Calculated properties

When an In atom (bonded to 5 O; to 6 O without the defect; 2.50 Å from the defect) at an O vacancy with one H 4.1 Å away (charge +1; as H on metal; the missing O was bonded to 4 In; the metals nearest to the vacant site are In at 2.2 Å, In at 2.3 Å, In at 2.5 Å, In at 2.7 Å and Zn at 2.9 Å) in a-InZnO (In:Zn = 5:1) is calculated with LAK on r²SCAN geometries (remark: such values missed their lab check, which had only other elements; a learned potential made the glass; the sign means little, as η is near 1), the C_Q (e²qQ/h) of ¹¹⁵In is -232 MHz.
When an In atom (bonded to 5 O; 3.46 Å from the defect) at interstitial H (charge +1; as a hydroxyl; nearest metals In at 2.5 Å, In at 2.6 Å, Ga at 2.9 Å, In at 3.2 Å and In at 3.5 Å) in amorphous InGaZnO4 of low density (5.53 g/cm³) is calculated with LAK on r²SCAN geometries (remark: such values missed their lab check, which had only other elements; a learned potential made the glass), the C_Q (e²qQ/h) of ¹¹⁵In is -138 MHz.
We ran LAK on r²SCAN geometries on an In atom (bonded to 6 O at 2.09 to 2.31 Å) in a-InGaO (In:Ga = 3:1) (defect-free, quenched sample 7) (remark: such values missed their lab check, which had only other elements; a learned potential made the glass) and found that its C_Q (e²qQ/h) of ¹¹⁵In is -221 MHz.
We ran HSE06 on r²SCAN geometries on an In atom (bonded to 6 O; 3.97 Å from the defect) at interstitial H (charge -1; as a hydroxyl; nearest metals Zn at 2.3 Å, Zn at 2.4 Å, Ga at 2.5 Å, Ga at 2.6 Å and Zn at 2.7 Å) in a-In–Ga–Zn–O with cation ratio In:Ga:Zn = 2:3:1 (remark: such values missed their lab check, which had only other elements; a learned potential made the glass; metals trap two of the electrons, and in HSE06 such forms are almost never as stable as charge +1) and found that its C_Q (e²qQ/h) of ¹¹⁵In is -246 MHz.
We ran LAK on r²SCAN geometries on an In atom (bonded to 6 O; 2.51 Å from the defect) at interstitial H (charge -1; as a hydroxyl; nearest metals In at 2.5 Å, In at 2.6 Å, In at 2.6 Å, In at 2.7 Å and In at 3.0 Å) in amorphous form of In2O3 (remark: such values missed their lab check, which had only other elements; a learned potential made the glass; it may ionize in a larger cell; metals trap two of the electrons, and in HSE06 such forms are almost never as stable as charge +1; includes a lasting rearrangement of the glass) and found that its C_Q (e²qQ/h) of ¹¹⁵In is 179 MHz.
We ran HSE06 on r²SCAN geometries on an In atom (bonded to 6 O; 3.60 Å from the defect) at an O vacancy holding one H (charge -1; as H on metal; the missing O was bonded to 1 In and 2 Ga; nearest metals In at 1.7 Å, Ga at 1.9 Å, Ga at 2.4 Å, In at 3.2 Å and Ga at 3.4 Å) in a-InGaO (In:Ga = 2:1) (remark: such values missed their lab check, which had only other elements; a learned potential made the glass; it may ionize in a larger cell; metals trap two of the electrons, and in HSE06 such forms are almost never as stable as charge +1) and found that its C_Q (e²qQ/h) of ¹¹⁵In is 335 MHz.
We ran LAK on r²SCAN geometries on an In atom (bonded to 5 O at 2.02 to 2.15 Å) in a-In–Ga–Zn–O with cation ratio In:Ga:Zn = 10:1:1 (defect-free, quenched sample 7) (remark: such values missed their lab check, which had only other elements; a learned potential made the glass) and found that its C_Q (e²qQ/h) of ¹¹⁵In is 268 MHz.
We ran HSE06 on r²SCAN geometries on an In atom (bonded to 5 O; 3.14 Å from the defect) at interstitial H (charge +1; as a hydroxyl; nearest metals In at 2.6 Å, In at 2.7 Å, In at 3.0 Å, In at 3.1 Å and In at 3.1 Å) in a-InZnO (In:Zn = 2:1) (remark: such values missed their lab check, which had only other elements; a learned potential made the glass; includes a lasting rearrangement of the glass) and found that its C_Q (e²qQ/h) of ¹¹⁵In is 405 MHz.
We ran r²SCAN with semicore states on an In atom (bonded to 5 O at 2.10 to 2.26 Å) in a-InGaO (In:Ga = 1:2) (defect-free, quenched sample 8) (remark: such values missed their lab check, which had only other elements; a learned potential made the glass) and found that its C_Q (e²qQ/h) of ¹¹⁵In is 171 MHz.
When an In atom (bonded to 6 O; 3.64 Å from the defect) at an O vacancy holding one H (charge -1; as H on metal; the missing O was bonded to 3 In and 1 Zn; nearest metals In at 2.0 Å, In at 2.0 Å, Zn at 2.3 Å, In at 2.7 Å and Zn at 3.2 Å) in amorphous In-Ga-Zn oxide (In:Ga:Zn = 4:2:3) is calculated with LAK on r²SCAN geometries (remark: such values missed their lab check, which had only other elements; a learned potential made the glass; it may ionize in a larger cell; metals trap two of the electrons, and in HSE06 such forms are almost never as stable as charge +1), the C_Q (e²qQ/h) of ¹¹⁵In is 210 MHz.
When an In atom (bonded to 5 O; 3.90 Å from the defect) at an O vacancy with one H 2.1 Å away (charge -1; as H on metal; the missing O was bonded to 2 Ga and 1 Zn; the metals nearest to the vacant site are Ga at 1.6 Å, Zn at 1.9 Å, Ga at 1.9 Å, Ga at 2.7 Å and Zn at 3.4 Å) in a-In–Ga–Zn–O with cation ratio In:Ga:Zn = 2:1:1 is calculated with DFT-r2SCAN (remark: such values missed their lab check, which had only other elements; a learned potential made the glass; it may ionize in a larger cell; metals trap two of the electrons, and in HSE06 such forms are almost never as stable as charge +1), the C_Q (e²qQ/h) of ¹¹⁵In is -168 MHz and the EFG asymmetry parameter η is 0.70.
When an In atom (bonded to 5 O; 3.46 Å from the defect) at interstitial H (charge +1; as a hydroxyl; nearest metals In at 2.6 Å, Ga at 2.7 Å, In at 2.7 Å, In at 2.8 Å and In at 2.8 Å) in a-In–Ga–Zn–O with cation ratio In:Ga:Zn = 3:1:1 is calculated with LAK on r²SCAN geometries (remark: such values missed their lab check, which had only other elements; a learned potential made the glass), the C_Q (e²qQ/h) of ¹¹⁵In is -173 MHz.
We ran LAK on r²SCAN geometries on an In atom (bonded to 6 O; 3.24 Å from the defect) at interstitial H (charge +1; as a hydroxyl; nearest metals Ga at 2.7 Å, In at 2.7 Å, In at 2.8 Å, In at 2.9 Å and In at 3.0 Å) in a-In–Ga–Zn–O with cation ratio In:Ga:Zn = 4:1:1 (remark: such values missed their lab check, which had only other elements; a learned potential made the glass; includes a lasting rearrangement of the glass; the sign means little, as η is near 1) and found that its C_Q (e²qQ/h) of ¹¹⁵In is -212 MHz.
We ran DFT-r2SCAN on an In atom (bonded to 6 O; to 5 O without the defect; 2.68 Å from the defect) at interstitial H (charge -1; as a hydroxyl; nearest metals Zn at 2.4 Å, In at 2.5 Å, Zn at 2.6 Å, In at 2.7 Å and Zn at 2.7 Å) in a-InZnO (In:Zn = 1:2) (remark: such values missed their lab check, which had only other elements; a learned potential made the glass; it may ionize in a larger cell; metals trap two of the electrons, and in HSE06 such forms are almost never as stable as charge +1) and found that its C_Q (e²qQ/h) of ¹¹⁵In is 208 MHz and its EFG asymmetry parameter η is 0.52.
When an In atom (bonded to 5 O at 2.07 to 2.40 Å) in a-InZnO (In:Zn = 1:1) (defect-free, quenched sample 6) is calculated with LAK on r²SCAN geometries (remark: such values missed their lab check, which had only other elements; a learned potential made the glass), the C_Q (e²qQ/h) of ¹¹⁵In is 322 MHz.
When an In atom (bonded to 5 O and 1 H; to 6 O without the defect; 2.03 Å from the defect) at an O vacancy holding one H (charge -1; as H on metal; the missing O was bonded to 4 In; nearest metals In at 1.8 Å, In at 1.9 Å, In at 2.1 Å, In at 2.8 Å and Ga at 3.7 Å) in a-In–Ga–Zn–O with cation ratio In:Ga:Zn = 5:1:3 is calculated with HSE06 on r²SCAN geometries (remark: such values missed their lab check, which had only other elements; a learned potential made the glass; it may ionize in a larger cell; metals trap two of the electrons, and in HSE06 such forms are almost never as stable as charge +1), the C_Q (e²qQ/h) of ¹¹⁵In is -166 MHz.
When an In atom (bonded to 5 O; to 6 O without the defect; 3.44 Å from the defect) at an O vacancy with one H 2.0 Å away (charge -1; as H on metal; the missing O was bonded to 1 In, 1 Ga and 1 Zn; the metals nearest to the vacant site are Zn at 1.6 Å, Ga at 1.7 Å, In at 2.3 Å, Zn at 3.4 Å and In at 3.4 Å) in a-In–Ga–Zn–O with cation ratio In:Ga:Zn = 5:1:6 is calculated with DFT-r2SCAN (remark: such values missed their lab check, which had only other elements; a learned potential made the glass; it may ionize in a larger cell; metals trap two of the electrons, and in HSE06 such forms are almost never as stable as charge +1), the C_Q (e²qQ/h) of ¹¹⁵In is -267 MHz and the EFG asymmetry parameter η is 0.82.
When an In atom (bonded to 5 O; 3.87 Å from the defect) at interstitial H (charge +1; as a hydroxyl; nearest metals Ga at 2.4 Å, Zn at 2.4 Å, Ga at 2.9 Å, Zn at 3.0 Å and In at 3.3 Å) in a-In–Ga–Zn–O with cation ratio In:Ga:Zn = 2:1:2 is calculated with HSE06 on r²SCAN geometries (remark: such values missed their lab check, which had only other elements; a learned potential made the glass), the C_Q (e²qQ/h) of ¹¹⁵In is 226 MHz.
When an In atom (bonded to 6 O at 2.05 to 2.29 Å) in amorphous In-Ga oxide (In:Ga = 1:1) (defect-free, quenched sample 8) is calculated with LAK on r²SCAN geometries (remark: such values missed their lab check, which had only other elements; a learned potential made the glass), the C_Q (e²qQ/h) of ¹¹⁵In is 238 MHz.